DFT results

crystal & space group & system & functional & remark & work function [eV] \\
\hline
Zr$_2$TaS$_6$ & - & Ta$_{\mathrm{Zr}}^{×}$ defect in a sheet, supercell of 27 atoms & WC & doubtful: the cells may differ in a second way, such as a distortion that only some of them made, so their differences needn't come from the stated change & 5.53 \\
Ca$_2$LaY & #99 & (110) surface, 10.5 Å thick layer & DFT (PBEsol) & - & 2.84 \\
ordered Mg$_{0.5}$Zn$_{0.5}$Hf$_{0.5}$Zr$_{0.5}$ & #99 & (110) surface, 6.5 Å thick layer & DFT (r2SCAN) & - & 3.67 \\
Zr2AlC & R-3m & (11-20) surface, 4.9 Å film & DFT (PBEsol) & - & 3.54 \\
TiVC & #160 & (11$\bar{2}$0) surface, 6.0 Å thick layer & DFT (r2SCAN) & - & 3.18 \\
Ag$_2$CuSbSe$_4$ & #121 & (100) surface, 8.6 Å thick layer & DFT (r2SCAN) & - & 5.08 \\
TiTaMoAl & #99 & (110) surface, 9.2 Å thick layer & hybrid DFT (HSE06) & - & 4.92 \\
ZrTiPdIn & #99 & (110) surface, 6.4 Å thick layer & hybrid DFT (HSE06) & - & 4.10 \\